First-principles data

r2SCAN meta-GGA run on cubic PdIn (#221), Pt on the Pd site, 1 out of 16 finished: unit-cell parameter a = 3.274 Å, doped-site bond distance d_avg, averaged over the 8 nearest neighbours = 2.831 Å, volumetric strain based on volume per atom = 0.086 %